DFT results

Task: estimate the r2SCAN+rVV10 result for LaNiO6I (11-20) in P312 (10.4 Å thick) (remark: doubtful: it includes the strain energy of another functional's geometry).
Answer: E_surf 1.4 J/m2

Q: What does r²SCAN give for the (110) surface of Ba2LaRhO6 in Fm-3m (6.0 Å film)?
A: The E_surf is 1.0 J/m2.

Q: What does vdW-DF-C09 give for Sc4CNO2 (100) in I4/mmm (9.0 Å thick) (remark: doubtful: it includes the strain energy of another functional's geometry)?
A: The E_surf is 1.5 J/m2.

Task: estimate the r²SCAN result for LaIrRhAs2 (100) in P4/nmm (6.5 Å thick).
Answer: E_surf 1.1 J/m2

Task: estimate the HSE result for VMoP2 (10-10) in P-3m1 (10.9 Å thick) (remark: doubtful: it includes the strain energy of another functional's geometry).
Answer: E_surf 1.9 J/m2

Q: What does r²SCAN give for the (11-20) surface of BaPt2In in R-3m (6.9 Å film)?
A: The E_surf is 0.9 J/m2.

Task: estimate the HSE12s result for ZrTi2Ni9 (0001) in R-3m (6.2 Å thick) (remark: doubtful: it includes the strain energy of another functional's geometry).
Answer: E_surf 2.3 J/m2

Q: What does WC give for the (100) surface of TiCo3 in I4/mmm (3.6 Å film) (remark: doubtful: it includes the strain energy of another functional's geometry)?
A: The E_surf is 2.9 J/m2.

Task: estimate the AM05 result for Y2CoMnO6 (010) in P2_1/c (11.1 Å thick) (remark: doubtful: it includes the strain energy of another functional's geometry).
Answer: E_surf 1.4 J/m2

Q: What does HSE give for Cu8Ge (100) in I4/mmm (7.6 Å thick) (remark: doubtful: it includes the strain energy of another functional's geometry)?
A: The E_surf is 1.4 J/m2.

Task: estimate the GGA-PBEsol result for Hf2WTiO8 (010) in Imm2 (10.1 Å thick) (remark: doubtful).
Answer: E_surf 0.7 J/m2

Q: What does r²SCAN give for Cs2Li3I5 (010) in C2/m (7.0 Å thick)?
A: The E_surf is 0.2 J/m2.

Task: estimate the r²SCAN result for LaIrAl2 (11-20) in R3m (8.7 Å thick).
Answer: E_surf 1.3 J/m2

Q: What does TM give for the (100) surface of Au3Sn2Bi in P21/m (14.4 Å film) (remark: doubtful: it includes the strain energy of another functional's geometry)?
A: The E_surf is 0.6 J/m2.

Task: estimate the vdW-DF3-opt1 result for the (010) surface of Mo2SiGe3 in Cm (9.8 Å film) (remark: doubtful: it includes the strain energy of another functional's geometry).
Answer: E_surf 2.3 J/m2

Task: estimate the BLYP result for Ir2Co (100) in C2/m (9.3 Å thick) (remark: doubtful: it includes the strain energy of another functional's geometry).
Answer: E_surf 2.2 J/m2

Q: What does MACE-MPA-0 (machine-learned potential) give for Ag2Al2SSe3 (100) in C2 (10.8 Å thick)?
A: The E_surf is 0.6 J/m2.

Task: estimate the SevenNet-l3i5+D3(BJ) (machine-learned potential) result for CaBi2O4 (001) in C2/m (12.2 Å thick).
Answer: E_surf 0.4 J/m2

Q: What does PET-OMat-S (machine-learned potential) give for the (100) surface of Rh8Sn in I4/mmm (8.1 Å film)?
A: The E_surf is 2.1 J/m2.

Q: What does LDA give for Hg2SeTe (100) in P-4m2 (11.2 Å thick) (remark: doubtful: it includes the strain energy of another functional's geometry)?
A: The E_surf is 0.3 J/m2.

Task: estimate the GGA-PBEsol result for IrNi2Sb6 (11-20) in P-31m (13.3 Å thick).
Answer: E_surf 1.2 J/m2

Task: estimate the SevenNet-0 (machine-learned potential) result for LiInSi2O6 clinopyroxene (001) (7.6 Å thick) (remark: doubtful: the cell's symmetry or starting geometry may have kept it from a lower structure).
Answer: E_surf 1.3 J/m2

Task: estimate the r²SCAN result for CrB-type SrGe (001) (14.5 Å thick).
Answer: E_surf 0.6 J/m2

Q: What does MACE-MPA-0 (machine-learned potential) give for Cs2PbZn2S4 (010) in C2/m (8.1 Å thick)?
A: The E_surf is 0.3 J/m2.

Task: estimate the HSE result for CoAg3Cu2 (100) in C2/m (12.3 Å thick) (remark: doubtful: it includes the strain energy of another functional's geometry).
Answer: E_surf 1.1 J/m2

Task: estimate the r²SCAN result for Sc2PdAu (110) in P4/mmm (7.0 Å thick).
Answer: E_surf 1.2 J/m2

Task: estimate the HSE result for CaRuB (101) in P4/nmm (10.6 Å thick) (remark: doubtful: it includes the strain energy of another functional's geometry).
Answer: E_surf 1.2 J/m2

Task: estimate the MACE-MPA-0 (machine-learned potential) result for Mg5Sc3 (100) in I4/mmm (10.0 Å thick).
Answer: E_surf 0.9 J/m2

Q: What does MACE-MPA-0 (machine-learned potential) give for the (110) surface of WNi3Zn2 in P4/mmm (5.6 Å film)?
A: The E_surf is 1.9 J/m2.

Task: estimate the GGA-PBEsol result for PtPdZn4 (100) in C2/m (8.1 Å thick).
Answer: E_surf 1.1 J/m2

Q: What does GGA-PBEsol give for the (100) surface of Na2CdSiSe4 in I-4 (13.4 Å film)?
A: The E_surf is 0.2 J/m2.

Task: estimate the GGA-PBEsol result for Ti2AlN (10-10) in P6_3/mmc (7.7 Å thick).
Answer: E_surf 2.8 J/m2